Simulation summary

DFT-HSE06 gives orthorhombic La2NBr3 in Ibam, no. 72 a calculated band gap of 4.06 eV.
DFT-PBE gives Be2SiC2 in P42/nmc a magnetic moment of 0.00 μB per atom.
HSE06+D3 gives monoclinic AgAu3I4 in C2/m, no. 12 a calculated band gap of 2.29 eV.
DFT-r2SCAN gives ZrFe2H4 in I41/a a density of 6.17 g/cm³, an energy above competing phases of 60 meV/atom, a cohesive energy of 3.69 eV/atom and a states at Fermi level of 0.41 per eV per atom.
r2SCANh gives orthorhombic RbMg2Se2Br in Pmc21, no. 26 a calculated band gap of 3.89 eV.
DFT-PBE gives cubic Sc3Al in Pm-3m, no. 221 a formation energy of -0.25 eV per atom.
DFT-PBE predicts that cubic Tb2PdAg in Fm-3m, no. 225 has a volume of 23.1 Å³ per atom.
DFT-r2SCAN gives SrCdHf2O6 in Pmc21 a density of 8.32 g/cm³, an energy above competing phases of 26 meV/atom and a cohesive energy of 6.45 eV/atom.
r2SCAN+rVV10 predicts that hexagonal CsNiBr3 in P63/mmc, no. 194 has a calculated least direct gap of 2.12 eV.
DFT-r2SCAN predicts that Ba3ZrSb2As3 in P63/mcm has a largest atomic moment of 0.10 μB, a magnetisation of 0.02 T, a size of the spin polarisation at Fermi level of 1 % and a lead of parallel spins over the best other order of 3 meV per magnetic atom.
r2SCAN+rVV10 predicts that monoclinic NiCr2S4 in C2/m, no. 12 has a density of 4.30 g/cm³.
DD-r2SCANH with spin-orbit coupling gives orthorhombic Sr5CaAl2O8F2 in Fmm2, no. 42 a calculated band gap of 7.75 eV.
DFT-PBE gives tetragonal Ba3Cu2Te4 in I-42d, no. 122 a density of 6.06 g/cm³, an energy above competing phases of 85 meV/atom and a cohesive energy of 3.63 eV/atom.
r2SCAN+U predicts that rhombohedral Ra2FeRuO6 in R3m, no. 160 has a magnetic moment of 0.00 μB per atom.
DFT-r2SCAN predicts that rhombohedral TiBe3 in R-3m, no. 166 has a shear modulus of 119 GPa and a Young's modulus of 274 GPa.
DFT-r2SCAN gives tetragonal Mn2Al in I4/mmm, no. 139 a formation energy of -0.19 eV per atom.
DFT-r2SCAN gives CaPo in F-43m a volume of 47.6 Å³ per atom.
DFT-r2SCAN predicts that monoclinic Cs2Mg(TeO3)2 in C2, no. 5 has an electronic permittivity by r2SCAN of 2.67.
r2SCAN+U predicts that tetragonal LiMn2FeO4 in I-4, no. 82 has a largest atomic moment of 3.98 μB, a magnetisation of 0.60 T and a lead of parallel spins over the best other order of -234 meV per magnetic atom.
DFT-HSE06 gives rhombohedral TlPaF6 in R-3m, no. 166 a magnetic moment of 0.00 μB per atom.
DFT-r2SCAN gives tetragonal Cs2AsF5 in I4mm, no. 107 a bulk modulus of 17 GPa, a shear modulus of 7 GPa and a Young's modulus of 18 GPa.
r2SCAN+U predicts that tetragonal TlFeCrF6 in P42/mmc, no. 131 has a volume of 14.5 Å³ per atom.
DFT-r2SCAN gives monoclinic NaLiFe2S4 in P21, no. 4 a volume of 21.4 Å³ per atom.
r2SCAN+U+rVV10 gives Rb2MnPdCl6 in P4/mmm a volume of 24.7 Å³ per atom.